* SiH₂I₂ adsorbed on Si(100)-(2×1) with one NH₂ and one H per dimer, all NH₂ on the same side of the row, not dissociated, surface concentration 0.85E14 cm-2: r2SCAN+rVV10 (remark: at best metastable, as a reacted form is lower in r2SCAN+rVV10) shortest interfacial Si-N bond, adsorbate Si to substrate N 2.06 Å, minimum H-bond length, surface N-H···I (H···acceptor distance) 2.84 Å, maximum change in I–Si bond length upon adsorption 0.205 Å, maximum change in Si–H bond length upon adsorption 0.008 Å